Simulation summary

cluster of 4 Co atoms on α-cristobalite SiO₂(101) with 4.9 surface Cl per nm², lowest form found, unreacted with the surface by HSE06+D3(BJ)//r²SCAN+rVV10 (remark: the same calculation in r2SCAN+rVV10 missed its lab check; an atom lies within the surface; may include a change of the surface itself; includes the cost of raising sunken adatoms to the surface; a lower flat form between the capping groups may have been missed; a much lower form may have been missed; rests on an intact structure that is metastable against reacting with the surface; the flat form may be barely stable, or a saddle) => binding energy per atom against isolated adatoms (positive if bound) 1.23 eV
3-atom Cu cluster on CH₃-terminated Si(111), with one CH₃ per top-layer Si atom, lowest form found, unreacted with the surface by GGA-PBEsol (remark: the same calculation in r2SCAN+rVV10 missed its lab check; an atom lies within the surface; may include a change of the surface itself; the lowest form lies wholly beneath the top layer; a much lower form may have been missed; rests on an intact structure that is metastable against reacting with the surface; the flat form may be barely stable, or a saddle; the flat form isn't level) => binding energy per atom against isolated adatoms (positive if bound) 0.08 eV, energy to detach one atom as an isolated adatom 0.21 eV